Simulation summary

We ran optB88-vdW on Sr2Zn3Ge in R-3m and found that its near-Fermi-level density of states (DOS, window half-width ≈ 0.2 eV) is 0.555 states/eV per atom.